According to GGA-PBEsol, a Ba(Rb) center in RbCN₅O₂ (P1, #1) (site fraction 1/4) (remark: doubtful: it relaxed to a cell whose proportions differ from the given one's by over 8%) has a total spin magnetic moment of the cell of 1 μB and a maximum local spin moment of 0.127 μB.

At the r²SCAN level, a V(Sn) (q = 0) center (site 2 of 2) in K₃AuSn₄ (Pmmn, #59) (supercell size: 32 atoms) (remark: doubtful: the moment doesn't fit the electron count, so bands are partly filled on this k-mesh) shows a total spin magnetic moment of the cell of 0.667 μB and a maximum local spin moment of 0.072 μB.

At the r²SCAN+D3(BJ) level, a Si(Zn) center in zinc metagermanate (Pnma, #62) (site fraction 1/8) (remark: doubtful: the moment doesn't fit the electron count, so bands are partly filled on this k-mesh) shows a total spin magnetic moment of the cell of 0.667 μB and a maximum local spin moment of 0.190 μB.

At the TASK level, a Cuᵢ (q = 0) center in CsAcSSe (R3m, #160) (supercell size: 28 atoms) (remark: doubtful) shows a total spin magnetic moment of the cell of 0.249 μB and a maximum local spin moment of 0.013 μB.

According to r²SCAN, a V(Cd) (q = 0) center (site 5 of 5) in MgCd₅Se₂Te₄ (P3m1, #156) (supercell size: 36 atoms) (remark: doubtful: the moment doesn't fit the electron count, so bands are partly filled on this k-mesh) has a total spin magnetic moment of the cell of 1.265 μB and a maximum local spin moment of 0.219 μB.

At the LDA level, an Ir(Hf) center in CdI2-type hafnium disulfide (site fraction 1/9) (remark: doubtful) shows a total spin magnetic moment of the cell of 0.006 μB and a maximum local spin moment of 0.000 μB.

At the vdW-DF2 level, a Re(Si) center in cubic calcium metasilicate perovskite (site fraction 1/8) shows a total spin magnetic moment of the cell of 3.003 μB and a maximum local spin moment of 2.187 μB.

At the GGA-PBEsol level, a Mg(Zr) center in scheelite-type zirconium silicate (site fraction 1/8) shows a total spin magnetic moment of the cell of 1.999 μB and a maximum local spin moment of 0.144 μB.

At the r²SCAN+rVV10 level, a V(As) (q = 0) center in RbK₂Cu₃As₂ (R-3m, #166) (supercell size: 32 atoms) (remark: doubtful: the moment doesn't fit the electron count, so bands are partly filled on this k-mesh) shows a total spin magnetic moment of the cell of 0.829 μB and a maximum local spin moment of 0.032 μB.

At the LDA level, a Pb(Ta) center in 6H-Ba₄Ta₂O₉ (P6₃/m, #176) (site fraction 1/4) shows a total spin magnetic moment of the cell of 0.999 μB and a maximum local spin moment of 0.099 μB.

According to GGA-PBEsol, a neutral Cl vacancy in Cs2BrClF2 (I4mm) (30-atom cell) has a total spin magnetic moment of the cell of 1 μB and a maximum local spin moment of 0.485 μB.

According to r²SCAN+rVV10, a Ti(Zr) (q = 0) center in CrTi₂ZrN₄ (P4/mmm, #123) (supercell size: 32 atoms) (remark: doubtful) has a total spin magnetic moment of the cell of 10.63 μB.

At the GGA-PBEsol level, an Y(Sr) center in RaSrBr₄ (R-3m, #166) (site fraction 1/4) (remark: doubtful: the moment doesn't fit the electron count, so bands are partly filled on this k-mesh) shows a total spin magnetic moment of the cell of 0.794 μB and a maximum local spin moment of 0.470 μB.

At the r²SCAN level, a neutral In-on-Ni antisite (site 1 of 2) in Co3Ni3In2 (Amm2) (32-atom cell) (remark: doubtful) shows a total spin magnetic moment of the cell of 23.18 μB.

At the GGA-PBEsol level, an Oᵢ (q = 0) center in CaInVF₆ (P312, #149) (supercell size: 27 atoms) shows a total spin magnetic moment of the cell of 4 μB and a maximum local spin moment of 1.276 μB.

According to SOGGA11, a S(C) center (site 6 of 7) in 21R-silicon carbide (4.76% S-doped) (remark: doubtful) has a total spin magnetic moment of the cell of 0.234 μB and a maximum local spin moment of 0.007 μB.

According to rev-vdW-DF2, a V(Mn) (q = 0) center in TaMnFeSn (F-43m, #216) (supercell size: 32 atoms) (remark: doubtful: the moment doesn't fit the electron count, so bands are partly filled on this k-mesh) has a total spin magnetic moment of the cell of 0.770 μB and a maximum local spin moment of 0.219 μB.

At the r²SCAN level, N substituting for O (site 8 of 8) in Al2TaNbO8 (Cm) (4.17% N) shows a total spin magnetic moment of the cell of 1 μB and a maximum local spin moment of 0.586 μB.

At the r²SCAN level, a Pt(Al) center in CaTi2O4-type magnesium aluminate (site fraction 1/12) shows a total spin magnetic moment of the cell of 1 μB and a maximum local spin moment of 0.575 μB.

At the PBEsol+U+SOC level, Cr substituting for Ge in CaB2GeO6 (R-3) (1 in 4) shows a total spin magnetic moment of the cell of 2 μB, a maximum local spin moment of 2.115 μB and a maximum absolute local orbital moment of 0.027 μB.

At the r²SCAN level, a neutral N vacancy (next to 3 Si) in GeSi5N8 (I-4) (28-atom cell) shows a total spin magnetic moment of the cell of 1 μB and a maximum local spin moment of 0.218 μB.

At the BEEF-vdW level, Mn substituting for Co in AuCoO2 (P63/mmc) (1 in 8) shows a total spin magnetic moment of the cell of 3.907 μB and a maximum local spin moment of 3.282 μB.

According to r²SCAN+D3(BJ), a v(V) (q = 0) center in K₂H₂VOF₅ (C2/c, #15) (supercell size: 44 atoms) has a total spin magnetic moment of the cell of 3 μB and a maximum local spin moment of 0.831 μB.

At the GGA-PBEsol level, a V(Rb) (q = 0) center (7-fold site) in Rb₂TeSe₂ (Cc, #9) (supercell size: 30 atoms) (remark: doubtful) shows a total spin magnetic moment of the cell of 0.009 μB and a maximum local spin moment of 0.001 μB.

According to GGA-PBEsol, Re substituting for Sc in thortveitite (Sc2Si2O7) (C2/m) (1 in 8) has a total spin magnetic moment of the cell of 2 μB.

At the AM05 level, a Ru(Mg) center in wurtzite magnesium telluride (P6₃mc, #186) (site fraction 1/18) shows a total spin magnetic moment of the cell of 1.998 μB and a maximum local spin moment of 1.327 μB.

According to GGA-PBEsol, a Se(Cl) center in Cs₂NaUCl₆ (Fm-3m, #225) (16.7% Se-doped) has a total spin magnetic moment of the cell of 2 μB and a maximum local spin moment of 1.881 μB.

At the HSE level, a Pd(Sb) center (3-fold site) in stibnite (antimony trisulfide) (site fraction 1/16) (remark: doubtful) shows a total spin magnetic moment of the cell of 0.500 μB and a maximum local spin moment of 0.053 μB.

According to GGA-PBEsol, a Fᵢ (q = 0) center in Rb₂LiAlH₆ (P-3m1, #164) (supercell size: 60 atoms) has a total spin magnetic moment of the cell of 1 μB and a maximum local spin moment of 0.038 μB.

At the r²SCAN level, Cr substituting for Ag in delafossite AgAlO2 (R-3m) (14.3% Cr) shows a total spin magnetic moment of the cell of 5 μB.

According to HLE17, Lu substituting for Te in TeO3 (R-3c) (25% Lu) has a total spin magnetic moment of the cell of 3 μB and a maximum local spin moment of 0.446 μB.

At the r²SCAN level, a V(Nb) (q = 0) center (site 1 of 2) in MgGeNb₂O₈ (Cm, #8) (supercell size: 36 atoms) shows a total spin magnetic moment of the cell of 5 μB and a maximum local spin moment of 1.072 μB.